Calculated properties

r2SCAN+rVV10 run on ZnIn2TeSe3 (space group P1), at 300 K finished: wavenumber below which modes carry 50% of the heat in a polycrystal with 100 nm grains = 39 1/cm, wavenumber below which modes carry 90% of the heat in a polycrystal with 100 nm grains = 70 1/cm
r2SCAN+U run on Ni2MnTi3(PO4)6 (space group R3), at 300 K finished: wavenumber below which modes carry 50% of the heat in a polycrystal with 100 nm grains = 70 1/cm, wavenumber below which modes carry 90% of the heat in a polycrystal with 100 nm grains = 195 1/cm